Calculated properties

The (001) surface of ZnO [Pnma] (10.4 Å film) was studied in PET-OMAD-S (machine-learned potential), where its E_surf equals 0.58 J/m^2. Within SevenNet-0 (machine-learned potential), a (100) slab of Mg-Pt compound Mg3Pt7 [C2/m, #12] (slab thickness = 6.9 Å) is found to have an E_surf of 1.36 J/m^2. A (110) slab of titanium tantalum niobium carbide Ti2TaNbC4 [P4mm, #99] (slab thickness = 6.6 Å) was studied in r2SCAN+SOC (remark: doubtful: it includes the strain energy of another functional's geometry), where its E_surf equals 1.66 J/m^2. The (100) surface of Ag4Cu [Cmcm] (4.0 Å film) was studied in DFT-HSE06 (remark: doubtful: it includes the strain energy of another functional's geometry), where its E_surf equals 0.93 J/m^2. Within PET-MAD-S 1.6 (machine-learned potential), a (110) slab of cesium gold carbide CsAuC2 [P4/mmm, #123] (slab thickness = 16.7 Å) is found to have an E_surf of 0.16 J/m^2. Within WC, the (110) surface of Ta8Ni [I4/mmm] (13.5 Å film) (remark: doubtful: it includes the strain energy of another functional's geometry) is found to have an E_surf of 2.97 J/m^2. Within LAK, a (11-20) slab of lithium tin bismuth telluride LiSn3BiTe5 [R3m, #160] (slab thickness = 8.8 Å) (remark: doubtful: it includes the strain energy of another functional's geometry) is found to have an E_surf of 0.12 J/m^2. Within DFT-HSE06, the (10-11) surface of V4Cr [R-3m] (3.4 Å film) (remark: doubtful: it includes the strain energy of another functional's geometry) is found to have an E_surf of 2.84 J/m^2. Within SevenNet-l3i5 (machine-learned potential), the (110) surface of half-Heusler ZrIrAs [F-43m] (4.3 Å film) is found to have an E_surf of 1.40 J/m^2. Within BEEF-vdW, the (001) surface of Nb4InTe4Se4 [F-43m] (16.5 Å film) (remark: doubtful: it includes the strain energy of another functional's geometry) is found to have an E_surf of 0.22 J/m^2. The (001) surface of ScTiP [P4/nmm] (14.1 Å film) was studied in DFT-r2SCAN, where its E_surf equals 1.28 J/m^2. Within SCAN+rVV10, a (110) slab of Ti-Au-Zn compound TiAu3Zn2 [P4/mmm, #123] (slab thickness = 10.8 Å) (remark: doubtful: it includes the strain energy of another functional's geometry) is found to have an E_surf of 1.43 J/m^2. Within SevenNet-0 (machine-learned potential), a (100) slab of uranium cobalt phosphide UCoP2 [P4/nmm, #129] (slab thickness = 5.5 Å) is found to have an E_surf of 1.40 J/m^2. Within PET-OMat-S (machine-learned potential), a (10-10) slab of rubidium sodium rhodium chloride Rb2NaRhCl6 [P-3m1, #164] (slab thickness = 12.0 Å) is found to have an E_surf of 0.08 J/m^2. A (10-10) slab of Zr-Pt-Cu-Al compound Zr3PtCu2Al3 [P-62m, #189] (slab thickness = 22.7 Å) was studied in MACE-MPA-0 (machine-learned potential), where its E_surf equals 1.89 J/m^2. A (110) slab of L21 MgNi2Sb (slab thickness = 8.6 Å) was studied in DFT-PBEsol, where its E_surf equals 0.89 J/m^2.